{"formula": "BN", "sg": "F-43m", "case": "C on N's site next to a vacancy of B, charge 0, spin 1, about C3v symmetry, nucleus: B with 4 N at 1.53 to 1.58 Å, 1.53 Å from the atom with the most spin, mean of 6 alike", "xc": "PBEsol on HSE06 geometries", "¹¹B isotropic HFCC [MHz]": -5.32, "b(¹¹B) (A∥ = a + 2b) [MHz]": 1.25, "local spin population from Voronoi analysis [electrons]": 0.002}